Within PET-MAD-S 1.6 (machine-learned potential), Sr₃SeTe₂ (space group P3̄m1) is found to have a cell volume per atom of 35.1 Å³/atom.

Within WC, intermetallic V₅Pt (space group Cmmm) is found to have a theoretical E_gap of 0.00 eV.